DFT results

Crystal; Space group; Case; Method; Result
copper aluminate spinel; -; under 6 GPa pressure; GGA-PBEsol; net magnetic moment 0.14 μB per atom
Mg2Ni2Si3; No. 12; +2% [100] uniaxial strain, lateral dimensions fixed; TM; density of states within about 0.2 eV of the Fermi level 0.303 states/eV per atom